DFT results

W2Pd3Pt3 [C222] / r2SCAN meta-GGA / density of states within about 0.2 eV of the Fermi level 0.608 states/eV per atom
LiMgBN2 [I-4m2] / AM05+U / elastic Debye temperature 532.2 K
AgCNSe [Pnnm], +2.4% (010) biaxial strain / SevenNet-l3i5 (machine-learned potential) / energy relative to the unstrained cell 1.609 meV/atom / mean in-plane stress, positive in tension 0.434 GPa
ZnAuAg3 [P1] / HSE06 hybrid DFT (remark: doubtful: it includes the strain energy of another functional's geometry) / formation energy -0.1 eV per atom
RbKH2S2O6 [P1], -3% uniaxial strain along [001] / PBEsol+D3 / calculated band gap 4.8 eV
cubic PdS2, at p = 4 GPa / DFT (PBEsol) / density of states within about 0.4 eV of the Fermi level 0.549 states/eV per atom
Sn2Ge2SSe3 [I4/mmm], at p = 1 GPa / SCAN / volume 24 Å³ per atom
ordered Mg0.8Zn0.2S [R3m], uniaxially strained by +0.75% along [11-20] / GW (G0W0@r2SCAN) / calculated band gap 4.4 eV